When ZnPb4Se2Te3 (I-4m2) (on the lattice of ZnHg4Se2Te3) is calculated with DFT-r2SCAN (remark: without LO-TO splitting), the ω<sub>max</sub>(Γ) is 240 cm-1.
When Pb3SnSTeSe2 (Pmm2) is calculated with DFT-PBEsol, the bulk modulus K is 47 GPa.
When Rh<sub>3</sub>Ga (Pm-3m) is calculated with DFT-r2SCAN, the V/N is 14 Å³/atom.
We ran DFT (LDA) on Ga<sub>2</sub>Al<sub>2</sub>P<sub>3</sub>Sb (Cmm2) and found that its polycrystalline longitudinal elastic wave velocity v<sub>l</sub> is 5.981 km/s, its speed of sound (shear waves, polycrystal) is 3.432 km/s and its elastic Debye temperature θ<sub>D</sub> is 406.7 K.
When MgZnSe<sub>2</sub> (I-42d) is calculated with DFT-HSE06, the electron band mass is 0.17 m0.
When Co<sub>2</sub>AgAl (P3m1) is calculated with DFT-HSE06, the formation energy per atom is -0.1 eV atom⁻¹.
We ran DFT-PBEsol on Ba2SrLu4O9 (R3) and found that its bulk modulus K is 123 GPa.
When VPd<sub>3</sub> (Pm-3m) (+2.4% biaxial strain in the (111) plane) is calculated with DFT-r2SCAN (remark: not the ground state), the unit-cell edge length a is 3.923 angstrom, the mass density is 10.19 g cm⁻³, the mean nearest-neighbour distance is 2.740 angstrom, the d<sub>min</sub>(Pd–first shell) is 2.740 angstrom and the d<sub>max</sub> from Pd to its first coordination shell is 2.807 angstrom.
We ran DFT-r2SCAN on half-Heusler MnCoTe (remark: without LO-TO splitting) and found that its ω<sub>max</sub>(Γ) is 240 cm-1.
When CdAl<sub>4</sub>As<sub>4</sub>S (R3m) (-0.5% biaxial strain in the (10-10) plane) is calculated with r²SCAN0, the calculated minimum vertical band gap is 3.366 eV.
We ran MS0 on Al<sub>2</sub>CO (R-3m) (at 3 GPa) and found that its V/N is 10 Å³/atom.
When delafossite CuInO2 (R-3m) (+1.5% uniaxial strain along [11-20]) is calculated with PBEsol+D3, the wavenumber of the lowest-lying optical phonon at the Brillouin zone centre (negative if imaginary) is 116.5 cm-1.
We ran MACE-MPA-0 (machine-learned potential) on Cu<sub>2</sub>GeSe<sub>3</sub> (Cc) (remark: without LO-TO splitting) and found that its ω<sub>max</sub>(Γ) is 239 cm-1.
When CaSc2Pd3 (P4/mmm) (on the lattice of CaSc2Ni3) is calculated with DFT-r2SCAN, the electronic density of states near the Fermi level (within about 0.2 eV) is 0.521 states/eV per atom.
When Ga<sub>2</sub>SnSi<sub>3</sub>O<sub>11</sub> (P1) is calculated with r²SCAN+D3(BJ) (remark: doubtful), the direction-averaged hole mass m<sub>h</sub> (harmonic mean) is 6.067 m0.
When Ag3AlB8 (P6/mmm) is calculated with DFT-PBEsol, the electronic density of states near the Fermi level (within about 0.4 eV) is 0.231 states/eV per atom.
When SrLa<sub>2</sub>TiO<sub>6</sub> (C2/m) is calculated with DFT-PBEsol (remark: without LO-TO splitting), the ω<sub>max</sub>(Γ) is 667 cm-1.
When Ti<sub>3</sub>VC<sub>2</sub>Sn<sub>2</sub> (P3m1) is calculated with r²SCAN+D3(BJ)+SOC, the formation energy per atom is -0.7 eV atom⁻¹.
We ran MACE-MPA-0 (machine-learned potential) on AgCdAsS<sub>4</sub> (I-4) and found that its wavenumber of the lowest-lying optical phonon at the Brillouin zone centre (negative if imaginary) is 40.62 cm-1.
We ran M11 on K<sub>2</sub>HgSiSe<sub>4</sub> (I-42m) (+2.4% uniaxial strain along [001]) and found that its calculated minimum vertical band gap is 6.906 eV.
When GeSi7 (P3m1) (-1.5% biaxial strain in the (10-10) plane, other dimensions held) is calculated with Tersoff (force field), the E<sub>strain</sub> is 6.705 meV/atom and the mean biaxial stress (tension positive) is -3.638 GPa.
When LuAlCO (P6<sub>3</sub>mc) is calculated with DFT-r2SCAN, the electron band mass is 0.44 m0.
When Sn<sub>5</sub>Ge<sub>3</sub>Si<sub>2</sub> (Cm) is calculated with DFT-r2SCAN, the formation energy per atom is 0.1 eV atom⁻¹.
When Ca<sub>2</sub>CdO<sub>3</sub> (P-3m1) (on the lattice of Ca2MgO3) is calculated with r²SCAN+D4, the wavenumber of the lowest-lying optical phonon at the Brillouin zone centre (negative if imaginary) is 135.9 cm-1, the direction-averaged optical dielectric constant is 3.963, the static refractive index n(0) averaged over directions is 1.991 and the birefringence Δn (n<sub>e</sub> − n<sub>o</sub>) is -0.017.